Computed values

formula  symmetry  case  functional  remark  result
TaSi  P-6m2  -  MACE-MPA-0 (machine-learned potential)  doubtful: it relaxed to a cell whose proportions differ from the given one's by over 8%  energy of formation -0.25 eV/atom
Au2RbCsO4  Amm2  at a pressure of 3 GPa  AM05  -  volume 20.9 Å³/atom
CuBaSi2  R-3m  -  GGA-PBEsol  -  resistivity times mean free path, ρλ (in the basal plane) 16.57 10⁻¹⁶ Ω m²; resistivity times mean free path, ρλ (along c) 26.46 10⁻¹⁶ Ω m²; Poisson's ratio (Hill average) 0.287; longitudinal speed of sound in a polycrystal 4.808 km/s; transverse speed of sound in a polycrystal 2.627 km/s; elastic Debye temperature 317.1 K
ordered HgS0.4Te0.6  I-4m2  -  GGA-PBEsol  -  volume 30.6 Å³/atom